Computed values

GGA-PBEsol predicts that LuTbMn4 [F-43m] has a density of 10.56 g/cm3, a mean NN distance of 2.628 Å, a lattice parameter along the a axis of 7.035 Å and an avg. NN distance at the Mn site (6 neighbors) of 2.487 Å.
r²SCAN predicts that AgCuAl2 [Pmm2] (ε_[001] = +1.5%, uniaxial) has an average volume per atom of 15 Å³/atom.
GGA-PBEsol predicts that Al4PAs2Sb [Pmm2] has a lattice parameter along the a axis of 4.067 Å, a lattice parameter b of 4.069 Å, a unit-cell edge length c of 11.47 Å, a density of 3.590 g/cm3, a mean NN distance of 2.466 Å and a smallest first-neighbour distance of aluminum of 2.412 Å.
r²SCAN predicts that K2Sn2Se5 [C2/c] (pressurized to 3 GPa) has an average volume per atom of 28 Å³/atom.
PET-OMat-S (machine-learned potential) predicts that Hf3WFe8 [P3m1] has an average volume per atom of 13 Å³/atom.
r²SCAN gives HfZrO4 [P4/nbm] (on the lattice of HfTiO4) a mean NN distance of 2.060 Å and an avg. NN distance at the Zr site (4 neighbors) of 2.042 Å.
GGA-PBEsol predicts that Fe2RuPb [Fm-3m] (on the lattice of Fe2RuGa) has a N(E) within ~0.2 eV of E_F of 1.157 states/eV per atom, a mean magnitude of the group velocity on the Fermi surface of 2.270 10⁵ m/s, a spin polarisation in the vicinity of the Fermi level of -36.19 % and a largest atomic spin magnetic moment of 1.679 Bohr magnetons.
GGA-PBEsol predicts that ordered Ge0.25Si0.75O2 [Cmmm] ((001) biaxial strain, ε = -1.5%) has a distance from Si to its farthest first-shell neighbor of 1.809 Å and a lattice strain Δd/d_0 of the (001) planes of 0.880 %.